Ca$_{11}$MgGa$_{8}$Al$_{3}$Si$_{12}$AsN$_{36}$ (P1, triclinic), (010)-oriented surface; r2SCAN; surface energy 1.48 J/m²
YBiO4 (I41/a); r2SCAN+rVV10; net moment 0.00 μB per atom
Li8Ba3Ca3Si4N12 (P2); r2SCAN+rVV10; calculated least direct gap 2.41 eV
Zr$_{3}$Ti$_{6}$SbO$_{20}$ (P2, monoclinic); DD-r2SCANH with spin-orbit coupling; calculated band gap 2.32 eV
CaTe$_{2}$O$_{2}$F$_{10}$ (P-1, triclinic); HSE06; calculated least direct gap 5.07 eV; calculated band gap with spin-orbit coupling 5.07 eV
BN (F-43m); TASK; calculated excess of the least direct gap over the band gap in TASK 4.91 eV
brownmillerite-type Sr$_{2}$In$_{2}$O$_{5}$, (011)-oriented surface; r2SCAN; surface energy 1.19 J/m²
W4IrB4 (C2/m), (001) surface; r2SCAN; surface energy 3.01 J/m²
CuZnAl$_{2}$Si$_{3}$BN$_{8}$ (Pc, monoclinic); HSE06; calculated band gap 4.14 eV
Sn$_{4}$Se$_{3}$S$_{5}$ (R3m, rhombohedral); r2SCAN; bulk modulus 42 GPa
orthorhombic perovskite YGaO$_{3}$; r2SCAN; bulk modulus 200 GPa
HfWN2 (P63/mmc); r2SCAN; calculated band gap 0.00 eV
BiGaO$_{3}$ (Cmc2$_{1}$, orthorhombic); r2SCAN; volume 12.9 Å³ per atom
Sc$_{2}$NiAl$_{4}$Ge$_{2}$ (I4/mmm, tetragonal); r2SCAN; energy of formation -0.63 eV per atom
Mg$_{2}$FeTa$_{2}$O$_{8}$ (C2/c, monoclinic); r2SCAN+U; energy of formation -2.93 eV per atom
CsMg$_{4}$B$_{3}$N$_{6}$ (C2/m, monoclinic); r2SCAN; volume 14.9 Å³ per atom